DFT results

formula & symmetry & case & functional & remark & result \\
\hline
Fe$_3$Na$_2$P$_2$Cl$_2$ & C2/c & - & DFT (PBEsol) & - & N(E) within ~0.4 eV of E$_F$ 0.683 states/eV per atom; spin polarization near the Fermi level -67.93 %; largest atomic spin magnetic moment 2.081 Bohr magnetons \\
ordered TiNiGe$_{0.5}$Si$_{0.5}$ & P2$_1$/m & biaxially strained by -1% in the (010) plane & SCAN & doubtful: the average over energy may be far from the value at the Fermi level itself, and can even change the other way & N(E) within ~0.4 eV of E$_F$ 0.489 states/eV per atom \\
NbMo3S7Se & P3m1 & - & rev-vdW-DF2 & - & N(E) within ~0.4 eV of E$_F$ 0.191 states/eV per atom \\
WTa$_3$C$_4$ & C2/m & ordering with C2/m symmetry, 46% of pairs unlike & DFT-LDA & - & N(E) within ~0.4 eV of E$_F$ 0.296 states/eV per atom; energy difference ΔE with respect to the C2/c ordered configuration -0.233 meV atom⁻¹ \\
Ba4BiAsSb2O12 & I4/mmm & +2% uniaxial strain along [001] & PBEsol+D3 & - & N(E) within ~0.4 eV of E$_F$ 0.071 states/eV per atom \\
VNb$_4$TiN$_6$ & P3m1 & - & r2SCAN meta-GGA & - & N(E) within ~0.4 eV of E$_F$ 0.527 states/eV per atom \\
Nb$_3$CN$_2$ & C2/m & under uniaxial strain of +2.4% in the [001] direction & DFT (PBE) & - & N(E) within ~0.4 eV of E$_F$ 0.399 states/eV per atom; strain energy per atom 6.958 meV atom⁻¹; uniaxial tensile stress (negative in compression) 8.255 GPa \\
VSiC2 & P3m1 & - & DFT (PBE) & - & N(E) within ~0.4 eV of E$_F$ 0.508 states/eV per atom \\